DFT results

Compound  Space group  Case  Functional  Lattice thermal conductivity along c at 300 K by the Boltzmann equation in r2SCAN [W/(m K)]
β-RuP4  No. 2  temperature: 300  r²SCAN  26.92
Ga2TlKTe3  No. 10  temperature: 300  r2SCAN+rVV10  0.37
Mo2NbY5O16  No. 13  temperature: 300  r²SCAN  2.64
PdTl2As4Se8  No. 2  temperature: 300  r2SCAN+rVV10  0.24